Calculated properties

| crystal | space group | case | method | CBM depth below vacuum [eV] |
|---|---|---|---|---|
| As$_4$BeGe$_2$Zn(001) surface | I-4 | terminated by half a plane of As, with BeGe beneath, from the bulk band edges | hybrid DFT (HSE06) | 4.16 |
| Li$_2$MgBr$_4$ (lithium magnesium bromide) | Cmmm | (010) face, terminated by half a plane of MgBr$_2$, with Br beneath, from the bulk band edges | hybrid DFT (HSE06) | 1.92 |